First-principles data

compound  symmetry  system  functional  remark  result  measured
MoO2  Fd-3m  (001) slab, 6.1 Å slab  r2SCAN+rVV10  doubtful: it includes the strain energy of another functional's geometry  surface energy per unit area 0.50 J/m²  -
Pd4TeSe3S4  P1  -  DFT-PBEsol  -  mass density 6.303 g/cm³; average nearest-neighbour interatomic distance 2.305 Å; cell length a 5.688 Å; unit cell dimension b 5.782 Å; c lattice constant 7.358 Å; avg. distance from Se to its 3 NNs 2.390 Å  -
B1 TiC  -  (110) slab, 6.1 Å slab  MEAM (force field)  -  surface energy per unit area 3.28 J/m²  TiC (Fm-3m): mean surface energy = 1.19 J/m² (polycrystal)
GdYGe2  Amm2  (010) slab, 4.3 Å slab  DFT-PBEsol  doubtful  density of states within about 0.2 eV of the Fermi energy 0.813 states/eV per atom; electron spin polarization in an energy window around E_F -16.43 %  -
Li2LuBiS4  C2/m  (010) slab, 5.8 Å slab  DFT-PBEsol  -  surface energy per unit area 0.96 J/m²  -
orthorhombic NiGe  -  (100) slab, 8.0 Å slab  DFT-PBEsol  -  surface energy per unit area 2.04 J/m²  -
ordered BaZr0.5Ti0.5O3  Fm-3m  La on the Ba site, on 1 of 8 sublattice sites  PET-OMat-S (machine-learned potential)  -  substitution energy -1.04 eV  -
2H-TaS2  P6_3/mmc  neutral Ta vacancy defect, 24-atom supercell, S-rich conditions  PBE+D3(BJ)  -  E_f 2.17 eV  -